Q: What does r2SCAN+rVV10 give for RbPdBi (P2$_1$3)?
A: The average volume per atom is 33 Å³ per atom.